Computed values

| crystal | symmetry | theory | result | experiment |
|---|---|---|---|---|
| tetragonal La2Co14B | P42/mnm | r²SCAN | saturation magnetization 1.17 T; Fermi-level spin polarization -56 % | saturation magnetisation = 0.74 T (powder, 300 K) |
| monoclinic Tl3Ac2PuSe6 | C2/m | r2SCAN+rVV10 | saturation magnetization 0.15 T | - |
| monoclinic NiMn2Se4 | C2/m | r²SCAN | saturation magnetization 0.53 T; Fermi-level spin polarization 87 % | - |
| tetragonal CeBeGeH | P4/nmm | r²SCAN | saturation magnetization 0.19 T; Fermi-level spin polarization 58 % | - |
| orthorhombic Cr2Ni5Ru | Immm | r²SCAN | saturation magnetization 0.61 T; Fermi-level spin polarization -14 % | - |
| cubic Cr2MnCo | F-43m | r²SCAN | saturation magnetization 0.95 T; Fermi-level spin polarization 87 % | - |
| monoclinic YTi(PO4)2 | C2 | r2SCAN+U | saturation magnetization 0.081 T | - |
| monoclinic Ba2PaBr8 | C2/m | r2SCAN+rVV10 | saturation magnetization 0.027 T | - |
| hexagonal LaCeBr6 | P-6 | r2SCAN+U | saturation magnetization 0.046 T | - |
| triclinic Fe4Ni7Pt | P-1 | r²SCAN | saturation magnetization 1.47 T; Fermi-level spin polarization -62 % | - |
| K3Ca4F12 | Im-3 | r²SCAN | saturation magnetization 0.034 T; Fermi-level spin polarization -100 % | - |
| tetragonal Sc2Ni2Rh4B | I4/mmm | r²SCAN | saturation magnetization 0.18 T; Fermi-level spin polarization -41 % | - |